First-principles data

rVV10 predicts that Br4 I2 Na2 Pt1 (P-1) (remark: doubtful) has an electron effective mass of 1.36 electron masses. r2SCAN predicts that ordered MgBiS2Br0.5Cl0.5 (Cm) has a lowest optical phonon at the zone centre (negative if imaginary) of 37.95 cm⁻¹, a mean electronic relative permittivity of 6.175 and a long-wavelength refractive index (mean over directions) of 2.485. r2SCAN predicts that Ag2 Ge1 S3 Te1 Zn1 (Cm) has a volume of 23 Å³ per atom. PBEsol predicts that Ag2 Sc1 Si2 (I4/mmm) (with the lattice vectors of EuAg2Si2) (remark: without LO-TO splitting) has a highest zone-center phonon of 483 cm⁻¹. PBEsol predicts that Au1 Pd4 (Fmmm) has a volume of 15 Å³ per atom. r2SCAN gives Br1 Cs4 H3 (Pmmm) (remark: doubtful) an electron effective mass of 0.64 electron masses. PBEsol gives Bi1 In4 Sb3 Sn4 (P-43m) a highest zone-centre vibration of the computed cell of 112.5 cm⁻¹. PBEsol gives PtCo3Si4 (R3) an elastic constant C33 of 381.6 GPa, an elastic constant C44 of 83.48 GPa, a Poisson's ratio (Hill average) of 0.333, a longitudinal speed of sound in a polycrystal of 6.338 km/s, a transverse speed of sound in a polycrystal of 3.172 km/s and an elastic Debye temperature of 469.8 K. HSE06 predicts that Ag2SrCdCl6 (R3) has a formation energy of -1.4 eV per atom. WC gives Cd1 Mg2 Ti1 (P4/mmm) (remark: not the ground state) a magnetic moment of 0.2 μB per atom. PBEsol predicts that Ca3 F2 Sn1 (Cmcm) has an elastic Debye temperature of 329.6 K. HISS+SOC predicts that ordered Sn1.5Si1.5N4 (R-3m) has a volume of 10 Å³ per atom. LDA predicts that Ba1 O6 Ta2 (P-31m) has a hole mass (harmonic mean over directions) of 1.018 m_e, a shear modulus (Hill average) of 41.04 GPa, a Young's modulus (Hill average) of 108.7 GPa, an elastic constant C11 of 236.8 GPa and an elastic constant C12 of 129.7 GPa. r2SCAN predicts that B7 N1 P6 (I-4m2) (remark: without LO-TO splitting) has a highest zone-center phonon of 877 cm⁻¹. BEEF-vdW predicts that Cu1 Li1 Pt2 (Fm-3m) has a lowest optical phonon at the zone centre (negative if imaginary) of 107.6 cm⁻¹. vdW-DF-C09 gives Fe1 Ni5 (Cmmm) a magnetic moment of 1.0 μB per atom. BLYP predicts that Br1 H2 I3 Na2 (Fmm2) has an electron effective mass of 0.28 electron masses. PBEsol gives Ge1 K1 Sb1 (P63mc) a shear modulus (Hill average) of 17.55 GPa, a Young's modulus (Hill average) of 43.57 GPa, an elastic constant C11 of 59.52 GPa, an elastic constant C12 of 18.78 GPa and an elastic constant C13 of 14.29 GPa. r2SCAN predicts that Al1 Cu1 O2 (I-42d) has a formation energy of -2.1 eV per atom. AM05 predicts that alpha-Ti (P63/mmc) (under biaxial strain of +2.4% in the (10-10) plane) (remark: without LO-TO splitting) has a highest zone-center phonon of 158 cm⁻¹. r2SCAN gives Sc2ZnC (P63/mmc) a lattice constant a of 3.289 Å, a lattice constant c of 14.77 Å, a density of 4.016 g/cm³ and a mean distance to the nearest neighbour of 2.477 Å. r2SCAN predicts that LiIn2AsTe2 (I-4m2) has a density of 4.984 g/cm³, a mean distance to the nearest neighbour of 2.701 Å, a lattice constant a of 4.422 Å, a lattice constant c of 19.31 Å and a mean distance from the Li site to its 4 nearest neighbours of 2.739 Å. r2SCAN gives Nb1 Ru1 Si1 (P-6m2) (under biaxial strain of +1% in the (10-10) plane) a density of states within about 0.2 eV of the Fermi level of 0.508 states/eV per atom, a mean Fermi velocity of 5.492 10⁵ m/s, an energy relative to the unstrained cell of 3.486 meV/atom and a mean in-plane stress, positive in tension of 3.653 GPa. PET-OMAD-S (machine-learned potential) predicts that As3 In6 N1 P2 (P3m1) ((0001)-plane biaxial strain: +2%, cell clamped out of plane) has an energy relative to the unstrained cell of 8.851 meV/atom and a mean in-plane stress, positive in tension of 2.693 GPa. optB88-vdW gives V2O5 (Pmmn) (on the lattice of Ta2O5) a computed band gap of 0.9 eV. In the lab, unstrained V2O5 (Pmmn) shows a band gap of 2.2 eV (indirect). rVV10 predicts that SnPbSeTe (Pmc21) has a formation energy of -0.4 eV per atom. r2SCAN-L gives C1 N4 Nb2 Ta3 (P-6m2) a computed band gap of 0.0 eV. MACE-MPA-0 (machine-learned potential) predicts that LiIrBi2O6 (R3) has a formation energy of -1.3 eV per atom. MACE-MPA-0 (machine-learned potential) predicts that C1 In1 O1 Y1 (R-3m) (remark: without LO-TO splitting) has a highest zone-center phonon of 541 cm⁻¹. rVV10 predicts that Br2 Hg1 (P3m1) (remark: without LO-TO splitting) has a highest zone-center phonon of 141 cm⁻¹. HSE06 gives O4 P1 Ta1 (Cm) a density of 5.670 g/cm³, a mean distance to the nearest neighbour of 1.748 Å, a lattice constant a of 10.47 Å, a lattice constant b of 3.878 Å, a lattice constant c of 4.006 Å and a β of the conventional cell of 96.48 °. optB86b-vdW predicts that B4 Nb3 Ti1 (Pmm2) has a density of states within about 0.2 eV of the Fermi level of 0.283 states/eV per atom.